Computed values

[DFT-r2SCAN] beta-Ga₂O₃ (C2/m), defect pair of substitutional Hf on the Ga site and substitutional Li on the Ga site (Hf_Ga–Li_Ga), lowest-energy configuration for each charge state (remark: not checked against measurements): trace of the relaxation volume tensor for q = +1, EF at the VBM = 9.4 Å³, relaxation volume (charge state +1, electron reservoir at the CBM) = 16.6 Å³
[DFT-r2SCAN] argutite (GeO₂), Au at an interstitial site (Auᵢ), lowest-energy state along the hop path (remark: not checked against measurements): trace of the relaxation volume tensor for q = +3, EF at the VBM = 26.1 Å³, relaxation volume (charge state +3, electron reservoir at the CBM) = 50.8 Å³
[DFT-r2SCAN] Os (P6₃/mmc), F interstitial migration, at the highest-energy saddle point for 3D diffusion, F coordinated by 4 Os (remark: rough, from a coarse k-mesh): defect relaxation volume = 13.5 Å³
[DD-r2SCAN] cubic diamond (C), substitutional Mo atom (Mo_C), lowest-energy configuration for each charge state: relaxation volume ΔV_rel of the 0 charge state = 14.3 Å³, slope of the defect formation energy versus biaxial strain in the (001) plane (tensile positive) for charge state 0 = -745 meV/%, strain derivative of the defect formation energy under uniaxial tension along [110], charge state 0 = -369 meV/%
[DFT-r2SCAN] GaAs, substitutional W on the Ga site (W_Ga), lowest-energy configuration for each charge state: trace of the relaxation volume tensor for q = +1, EF at the VBM = 5.5 Å³, relaxation volume (charge state +1, electron reservoir at the CBM) = 23.3 Å³, dΔE_f/dε for (001) in-plane biaxial strain (positive in tension), q = +1, εF = 0 at the VBM = -29 meV/%, dE_f/dε (uniaxial stress ∥ [110], tensile ε > 0, q = +1, EF = E_VBM) = -14 meV/%
[DFT-HSE06] CdTe, defect pair of substitutional P on the Te site and the Te vacancy (P_Te–V_Te), lowest-energy configuration for each charge state (remark: not checked against measurements): trace of the relaxation volume tensor for q = +1, EF at the VBM = 9.9 Å³, relaxation volume (charge state +1, electron reservoir at the CBM) = 23.7 Å³, min. slope of formation energy vs. (001) biaxial tensile strain across orientational variants of the defect, q = +1, EF = VBM = -22 meV/%, maximum dE_f/dε over defect orientations for biaxial tensile strain in the (001) plane, q = +1, EF at the VBM = -15 meV/%, strain sensitivity of the defect formation energy under [110] uniaxial tensile stress, signed minimum over orientations (q = +1, Fermi level at VBM) = -15 meV/%, upper limit over orientations of the formation energy vs. tensile strain slope, uniaxial stress along [110], charge +1, Fermi energy at the valence band edge = -7 meV/%
[DD-r2SCAN] zinc-blende BAs, substitutional Cr on the B site (Cr_B), lowest-energy configuration for each charge state (remark: not checked against measurements): relaxation volume ΔV_rel of the 0 charge state = 16.0 Å³, lowest (most negative or least positive) strain derivative of the formation energy among defect orientations, (001) biaxial tension, q = 0 = -278 meV/%, upper bound over defect orientations of the formation energy change per unit tensile biaxial strain in the (001) plane, defect charge 0 = -196 meV/%, dE_f/dε for uniaxial stress ∥ [110] (ε > 0 in tension, q = 0, min. over orientations) = -205 meV/%, maximum ∂E_form/∂ε over orientations, uniaxial tension along [110] with lateral relaxation, charge state 0 = -69 meV/%
[DFT-HSE06] bixbyite In₂O₃ (Ia-3), defect pair of substitutional C on the O site and substitutional W on the In site (C_O–W_In), lowest-energy configuration for each charge state (remark: an unsure charge correction; not checked against measurements): trace of the relaxation volume tensor for q = +3, EF at the VBM = 4.3 Å³, relaxation volume (charge state +3, electron reservoir at the CBM) = 22.1 Å³